Simulation summary

Calculations on TiSi₂O₆ (C222) with PBE (remark: doubtful) yield a mean electron effective mass of 3.28 m_e.

With PET-OMat-S (machine-learned potential), we obtain for KBaAu₂Al₂ (Cm) (remark: without LO-TO splitting) a highest zone-center phonon frequency of 250 cm-1.